{"formula": "Fm-3m LiBr(100) on I4/mmm Sr2TiO4(001)", "xc": "r2SCAN+rVV10 with HSE06 band edges", "valence offset (film less substrate) [eV]": 1.08, "conduction offset (film less substrate) [eV]": 3.68}
{"formula": "cubic SrTiO3 (100) on a cubic MgSc2S4 (100) substrate", "xc": "r2SCAN+rVV10 with HSE06 band edges", "valence offset (film less substrate) [eV]": -0.811, "conduction offset (film less substrate) [eV]": -0.0833}
{"formula": "cubic BaF2 (111) on a rhombohedral SbI3 (0001) substrate", "xc": "r2SCAN+rVV10 with HSE06 band edges", "valence offset (film less substrate) [eV]": -2.92, "conduction offset (film less substrate) [eV]": 3.72}
{"formula": "orthorhombic CaZrO3 (100) on an orthorhombic CaTiO3 (001) substrate", "xc": "r2SCAN+rVV10 with HSE06 band edges", "valence offset (film less substrate) [eV]": -0.171, "conduction offset (film less substrate) [eV]": 1.54}
{"formula": "cubic BaF2 (111) on a cubic SrTiO3 (110) substrate", "xc": "r2SCAN+rVV10 with HSE06 band edges", "valence offset (film less substrate) [eV]": -2.92, "conduction offset (film less substrate) [eV]": 2.58}
{"formula": "cubic CaSe (100) on an orthorhombic Li2PdO2 (001) substrate", "xc": "r2SCAN+rVV10 with HSE06 band edges", "valence offset (film less substrate) [eV]": 0.747, "conduction offset (film less substrate) [eV]": 0.347}
{"formula": "hexagonal CdS (11-20) on an orthorhombic ScAlN2 (010) [wurtzite (10-10)] substrate, lattice match 2", "xc": "r2SCAN+rVV10 with HSE06 band edges", "valence offset (film less substrate) [eV]": -0.335, "conduction offset (film less substrate) [eV]": -2.35}
{"formula": "cubic CaTe (100) on a tetragonal SrS2 (100) substrate, lattice match 2", "xc": "r2SCAN+rVV10 with HSE06 band edges", "valence offset (film less substrate) [eV]": 0.0176, "conduction offset (film less substrate) [eV]": -0.334}
{"formula": "rhombohedral CaSnO3 (0001) on a hexagonal GaS (0001) substrate", "xc": "r2SCAN+rVV10 with HSE06 band edges", "valence offset (film less substrate) [eV]": 0.609, "conduction offset (film less substrate) [eV]": 3.14}
{"formula": "cubic SrF2 (111) on a rhombohedral Ba2NF (01-12) substrate, lattice match 2", "xc": "r2SCAN+rVV10 with HSE06 band edges", "valence offset (film less substrate) [eV]": -7.73, "conduction offset (film less substrate) [eV]": -0.501}
{"formula": "Fm-3m KCl(100) on Fm-3m LiH(100), fit 2", "xc": "r2SCAN+rVV10 with HSE06 band edges", "valence offset (film less substrate) [eV]": -2.53, "conduction offset (film less substrate) [eV]": 0.101}
{"formula": "cubic NaI (110) on an orthorhombic RuSb2 (101) substrate, lattice match 3", "xc": "r2SCAN+rVV10 with HSE06 band edges", "valence offset (film less substrate) [eV]": -2.30, "conduction offset (film less substrate) [eV]": 1.64}